DFT results

Formula & Case & Method & Remark & Ir-N distance in the transition state (breaking bond) [Å] & Net Bader charge on the adsorbate in the transition state [e] & Zero-point correction to the forward barrier [eV] \\
\hline
the reaction Ir(Me-amd)(CO)2* → Ir(CO)2* + Me-amd* on Ir(111) precovered with 5.0 C2H5 per nm² & 1.61 nm² cell, Me-amd: N,N'-dimethylacetamidinate & rev-vdW-DF2 & the barrier may be far too high, as the path may not begin at the reactant's lowest pose; the saddle has no imaginary mode on a rigid slab; the saddle is mainly another motion than the bond's breaking & 2.11 & -0.31 & 0.02 \\